compound; symmetry; system; functional; remark; substitution energy [eV]
In3Ga3P5As; Pm; Sn substituting for Ga (site 1 of 3), 1 in 6; MACE-MPA-0+D3(BJ) (machine-learned potential); -; 0.9
Ba8AuN2; P-1; point defect P_N, site fraction 1/6; r²SCAN; doubtful: the cells may differ in a second way, such as a distortion that only some of them made, so their differences needn't come from the stated change; -0.7
M'-YTaO4; P2/c; point defect Ir_Ta, site fraction 1/4; LDA; doubtful: it includes the strain energy of another functional's geometry; 9.4
Sr3GeO5; I4/mcm; point defect In_Ge, site fraction 1/4; r²SCAN; -; 3.9
CaSnS2; P4/nmm; point defect Ge_Sn, site fraction 1/8; r²SCAN; -; 0.6
NdNi2P2; I4/mmm; point defect Ca_Nd, site fraction 1/5; BEEF-vdW; doubtful: it includes the strain energy of another functional's geometry; 0.0
HfNb3CN2; C2; point defect Mo_Nb (site 3 of 3), site fraction 1/15; GGA-PBEsol; -; 0.9
As2Te3; P-1; point defect S_As, site fraction 1/18; rVV10; -; 0.6